Calculated properties

Within HSE06 ΔSCF on r2SCAN geometries, a tellurium-on-cadmium antisite defect in zinc-blende CdTe in F-43m (charge 0, atom: Te with 3 Te at 2.94 Å, part of the defect) (remark: such values missed their lab check, which had only other elements) is found to have a ΔEB(Te 3d) relative to the perfect crystal of 0.76 eV.